DFT results

Formula, System, Method, Remark, Result
Mg in place of one Ti atom 1.3 Å below the Si-terminated C49-TiSi2(021) surface, "axes a < c < b, Mg relaxes off the site", rev-vdW-DF2, the real surface would probably be partly covered by its own adatoms, vertical position of Mg above the clean surface's outermost atoms -0.46 Å; Mg displacement from the ideal lattice site 0.85 Å; Mg–Si NN distance 2.67 Å; Mg–Ti NN distance 3.18 Å; Bader charge on Mg 1.49 e; maximum host-atom displacement 0.31 Å
substitutional Mg replacing one N atom at a depth of 2.4 Å beneath the N-terminated ε-TaN(10-11) surface, Mg relaxes off the site, rev-vdW-DF2, "metastable, as the impurity lies over 1 eV lower away from the site", vertical position of Mg above the clean surface's outermost atoms -1.33 Å; Mg displacement from the ideal lattice site 1.18 Å; Mg–N NN distance 2.07 Å; Mg–Ta NN distance 2.39 Å; Bader charge on Mg 1.45 e; maximum host-atom displacement 0.73 Å